{"formula": "O vacancy with added 2 Cl near the interface of amorphous SiO2 on amorphous InGaZnO4 (model 2)", "case": "0.5 Å into the a-InGaZnO4 from interface 1", "xc": "HSE06", "remark": "one site in one model; shallow levels aren't counted; includes a wider rearrangement of the stack", "charge state stable throughout the band gap of amorphous InGaZnO4 [e]": 0.00}